First-principles data

[DFT (r2SCAN)] B diffusion along the Σ7 (321)[-111] symmetric tilt grain boundary in bcc W (remark: this method missed its lab check): substitutional boron energy relative to the most stable boron state there = 1.93 eV, energy of the B interstitial relative to the lowest-energy B configuration there = 0.00 eV
[DD-r2SCAN] baddeleyite-type hafnia, Ba incorporated on the Hf sublattice complexed with Ta incorporated on the Hf sublattice (Ba_Hf–Ta_Hf), total magnetic moment 1 μB for q = +2 and 0 μB for q = +1: generalised configuration coordinate offset ΔQ between the +2 and +1 charge states = 3.67 amu^½ Å, maximum displacement of any atom between the q = +2 and q = +1 geometries = 0.21 angstrom
[optB86b-vdW on r2SCAN geometries] TiAl3 [I4/mmm], Cr migration by the vacancy mechanism, starting from Cr on Al's site and a vacancy of Al, whose lowest pair has Cr moved to Ti's site (remark: not checked against measurements; the host rearranges differently round the pair and the lone vacancy): solute–vacancy binding energy (positive = attractive) = 0.46 eV
[DFT (r2SCAN)] indium zinc oxide (amorphous, 1 In per 5 Zn), Zn atom (bonded to 4 O; 3.73 Å from the defect) at an O vacancy (charge +2; the missing O was bonded to 4 Zn; nearest metals Zn at 1.9 Å, Zn at 2.2 Å, Zn at 2.5 Å, Zn at 2.5 Å and Zn at 3.3 Å) (remark: not checked against measurements; a learned potential made the glass; without the cell's charged background, about 0.2 eV higher per unit of positive charge; with the core hole its sign may differ): initial-state contribution to the Zn 1s binding energy shift from the average over Zn atoms in the defect-free film = 0.07 eV, initial-state Zn 1s core-level binding energy shift relative to the same atom in the defect-free structure = -0.09 eV
[HSE06 on r2SCAN geometries] amorphous In-Ga-Zn-O (In:Ga:Zn = 10:1:1), O atom (bonded to 3 In at 2.04 to 2.23 Å), melt-quench model no. 7, without defects (remark: such values missed their lab check; a learned potential made the glass): nuclear quadrupole coupling constant C_Q of ¹⁷O = 6.06 MHz
[DFT (PBEsol)] bare amorphous InGaZnO4, band of the rock of CH3 bonded to Ga (mixed with the rock of CH3 bonded to Al; 2 modes per cell) at the reacting site before the step AlMe2* → AlMe* + Me* (earlier: AlMe3 monomer dissociates at its bond to Me), 1.2 nm² cell (remark: not checked against measurements; one small patch, and a learned potential made the glass; rough, from few k-points): in-plane IR intensity per cell (x + y) = 99 km/mol
[HSE06-D3(BJ)//r2SCAN+rVV10] 2×1-reconstructed Ge(001), otherwise H-terminated, reaction H* + Br* → HBr(g) (recombinative desorption) at the two atoms of one dimer (Ge-H and Sn-Br), cell cross-section 2.56 nm² parallel to the surface (remark: r2SCAN+rVV10 missed its lab check on barriers; no saddle was found): reaction barrier = 2.17 eV
[hybrid DFT (HSE06)] cubic Al8 As7 Sb1 [F-43m], Hf incorporated on the Al sublattice (Hf_Al), ordered alloy, 16e site, 4 As neighbours at a mean 2.48 Å (remark: this method missed its lab check on levels): zero-phonon transition energy for hole capture by the q = 0 defect = 1.41 eV, Franck–Condon relaxation energy on hole trapping by the 0 charge state = 0.10 eV, PL peak position for radiative hole capture by the 0 charge state = 1.30 eV, spectral width of the emission at T = 300 K (h⁺ capture, initial q = 0) = 0.17 eV
[optB88-vdW//rev-vdW-DF2] reaction 3 Ni(CH2CHCH2)2(g) + AlCl3(g) + 9/2 H2(g) → Ni3Al(s) + 6 CH3CHCH2(g) + 3 HCl(g) (remark: this method missed its lab check, putting depositions too far uphill): electronic energy of reaction = -3.46 eV, Gibbs free energy change at 200 °C for gaseous reactants and products each at 1 bar = -3.97 eV, Gibbs free energy change at 300 °C for gaseous reactants and products each at 1 bar = -4.20 eV, Gibbs free energy change at 400 °C for gaseous reactants and products each at 1 bar = -4.41 eV
[DD-r2SCAN] beta-Ga2O3 [C2/m], Li on Ga's site next to interstitial H, on the Ga site with 4 O neighbours at a mean 1.84 Å, net spin 2 μB at charge +1 and 1 μB at charge 0 (remark: the host also self-traps holes; such barriers missed their lab check, and real ones can be far lower): Marcus hole-capture barrier, q = 0 = 0.04 eV
[harmonic transition-state theory on r2SCAN+rVV10//rev-vdW-DF2] bond cleavage in CH3CH2OH* to yield CH3CHOH* and H* on Mo(110) with an acetylacetonate adlayer of 2.3 ligands nm⁻², 1.75 nm² cell, acac: acetylacetonate (remark: the same calculation in rev-vdW-DF2 missed its lab check on clean surfaces' barriers; the layer has a lower arrangement that the search missed): log10 of the forward rate coefficient in s⁻¹ at 200 °C = 2.7, log10 of the forward rate coefficient in s⁻¹ at 300 °C = 4.4, log10 of the forward rate coefficient in s⁻¹ at 400 °C = 5.6, log10 of the site-normalized backward rate constant in s⁻¹ at unit coverages, 300 °C = 0.9
[DFT (r2SCAN)] InSb (F-43m) with Sn replacing 6.25% of the In atoms (9.0×10²⁰ cm⁻³), periodically repeated neutral impurity, at the pure host's r2SCAN+rVV10 lattice constants, SOC not included (remark: not checked against measurements): number of conduction electrons per impurity atom = 1